{"compound": "amorphous In-Ga-Zn-O (In:Ga:Zn = 2:3:1)", "system": "O atom (bonded to 1 In, 1 Ga and 1 Zn; 3.54 Å from the defect) at interstitial H (charge +1; as a hydroxyl; nearest metals Ga at 2.5 Å, Zn at 2.6 Å, Zn at 2.8 Å, In at 2.9 Å and In at 2.9 Å)", "method": "r2SCAN", "remark": "not checked against measurements; a learned potential made the glass; without the cell's charged background, about 0.2 eV higher per unit of positive charge; with the core hole its sign may differ", "initial-state oxygen 1s core-electron binding energy minus its mean value in the film without defects [eV]": -0.07, "O 1s binding energy shift without final-state effects, relative to the same atom in the absence of the defect [eV]": 0.04}
{"compound": "amorphous gallium zinc oxide with an atomic Ga:Zn ratio of 5:1", "system": "O atom (neighbours Ga at 1.82 Å (which has 4 O), Ga at 1.85 Å (3 O), Ga at 1.86 Å (5 O); 2.46 Å from the defect) at an O vacancy holding one H (charge -1; as H on metal; the missing O was bonded to 3 Ga; nearest metals Ga at 1.5 Å, Ga at 1.5 Å, Ga at 1.8 Å, Ga at 3.3 Å and Ga at 3.5 Å)", "method": "r2SCAN", "remark": "not checked against measurements; a learned potential made the glass; metals trap two of the electrons; without the cell's charged background, about 0.2 eV higher per unit of positive charge; with the core hole its sign may differ", "initial-state oxygen 1s core-electron binding energy minus its mean value in the film without defects [eV]": -0.26, "O 1s binding energy shift without final-state effects, relative to the same atom in the absence of the defect [eV]": -0.47}
{"compound": "amorphous In-Ga-Zn oxide (In:Ga:Zn = 1:2:1)", "system": "O atom (of a hydroxyl; neighbours Ga at 1.99 Å (which has 5 O), Zn at 2.25 Å (4 O), In at 2.28 Å (6 O); H at 1.003 Å; 1.0 Å from the defect) at interstitial H (charge +1; as a hydroxyl; nearest metals Zn at 2.3 Å, In at 2.4 Å, Ga at 2.6 Å, In at 2.6 Å and Ga at 2.8 Å)", "method": "r2SCAN", "remark": "not checked against measurements; a learned potential made the glass; without the cell's charged background, about 0.2 eV higher per unit of positive charge; with the core hole its sign may differ", "initial-state oxygen 1s core-electron binding energy minus its mean value in the film without defects [eV]": 0.66, "O 1s binding energy shift without final-state effects, relative to the same atom in the absence of the defect [eV]": 0.91}
{"compound": "amorphous In-Ga-Zn oxide (In:Ga:Zn = 5:1:3)", "system": "O atom (bonded to 1 Ga and 3 Zn; 2.62 Å from the defect) at interstitial H (charge +1; as a hydroxyl; nearest metals Zn at 2.4 Å, Ga at 2.4 Å, In at 2.4 Å, In at 2.5 Å and Zn at 2.6 Å)", "method": "r2SCAN", "remark": "not checked against measurements; a learned potential made the glass; without the cell's charged background, about 0.2 eV higher per unit of positive charge; with the core hole its sign may differ", "initial-state oxygen 1s core-electron binding energy minus its mean value in the film without defects [eV]": 0.40, "O 1s binding energy shift without final-state effects, relative to the same atom in the absence of the defect [eV]": 0.06}
{"compound": "amorphous indium gallium oxide with an atomic In:Ga ratio of 2:1", "system": "O atom (bonded to 2 In and 1 Ga; 3.87 Å from the defect) at an O vacancy (charge +2; the missing O was bonded to 3 In and 1 Ga; nearest metals In at 2.3 Å, Ga at 2.4 Å, In at 2.5 Å, In at 3.2 Å and Ga at 3.5 Å)", "method": "r2SCAN", "remark": "not checked against measurements; a learned potential made the glass; without the cell's charged background, about 0.2 eV higher per unit of positive charge; with the core hole its sign may differ", "initial-state oxygen 1s core-electron binding energy minus its mean value in the film without defects [eV]": 0.11, "O 1s binding energy shift without final-state effects, relative to the same atom in the absence of the defect [eV]": 0.18}
{"compound": "amorphous indium gallium oxide with an atomic In:Ga ratio of 1:5", "system": "O atom (bonded to 3 Ga; 2.93 Å from the defect) at an O vacancy (charge +2; the missing O was bonded to 3 Ga; nearest metals Ga at 2.2 Å, Ga at 2.3 Å, Ga at 2.3 Å, Ga at 3.4 Å and In at 3.4 Å)", "method": "r2SCAN", "remark": "not checked against measurements; a learned potential made the glass; without the cell's charged background, about 0.2 eV higher per unit of positive charge; with the core hole its sign may differ", "initial-state oxygen 1s core-electron binding energy minus its mean value in the film without defects [eV]": 0.23, "O 1s binding energy shift without final-state effects, relative to the same atom in the absence of the defect [eV]": 0.37}
{"compound": "amorphous indium zinc oxide with an atomic In:Zn ratio of 2:1", "system": "O atom (bonded to 3 In and 1 Zn; 3.14 Å from the defect) at interstitial H (charge +1; as a hydroxyl; nearest metals Zn at 2.4 Å, In at 2.6 Å, In at 2.8 Å, In at 2.8 Å and In at 3.4 Å)", "method": "r2SCAN", "remark": "not checked against measurements; a learned potential made the glass; includes a lasting rearrangement of the glass; without the cell's charged background, about 0.2 eV higher per unit of positive charge; with the core hole its sign may differ", "initial-state oxygen 1s core-electron binding energy minus its mean value in the film without defects [eV]": 0.25, "O 1s binding energy shift without final-state effects, relative to the same atom in the absence of the defect [eV]": 0.27}
{"compound": "amorphous gallium zinc oxide with an atomic Ga:Zn ratio of 2:1", "system": "O atom (bonded to 3 Ga; 2.76 Å from the defect) at an O vacancy (charge +2; the missing O was bonded to 3 Ga and 1 Zn; nearest metals Ga at 2.4 Å, Ga at 2.4 Å, Ga at 2.5 Å, Zn at 2.7 Å and Zn at 3.0 Å)", "method": "r2SCAN", "remark": "not checked against measurements; a learned potential made the glass; includes a lasting rearrangement of the glass; without the cell's charged background, about 0.2 eV higher per unit of positive charge; with the core hole its sign may differ", "initial-state oxygen 1s core-electron binding energy minus its mean value in the film without defects [eV]": 0.78, "O 1s binding energy shift without final-state effects, relative to the same atom in the absence of the defect [eV]": 0.12}
{"compound": "amorphous Ga-Zn oxide (Ga:Zn = 1:1)", "system": "O atom (bonded to 1 Ga and 2 Zn; 2.83 Å from the defect) at an O vacancy holding one H (charge +1; as H on metal; the missing O was bonded to 2 Ga and 1 Zn; nearest metals Ga at 1.8 Å, Ga at 1.9 Å, Zn at 2.6 Å, Zn at 2.9 Å and Ga at 3.3 Å)", "method": "r2SCAN", "remark": "not checked against measurements; a learned potential made the glass; without the cell's charged background, about 0.2 eV higher per unit of positive charge; with the core hole its sign may differ", "initial-state oxygen 1s core-electron binding energy minus its mean value in the film without defects [eV]": -0.38, "O 1s binding energy shift without final-state effects, relative to the same atom in the absence of the defect [eV]": -0.05}